gaseous S(OtBu)2, name: bis(tert-butoxo)sulfur / ωB97X-D3(BJ) / S Hirshfeld charge 0.13 e / Hirshfeld charge on each tert-butoxo ligand -0.07 e